1. chalcopyrite BeSnAs$_2$: r²SCAN, over all directions average electron effective mass 0.32 m_0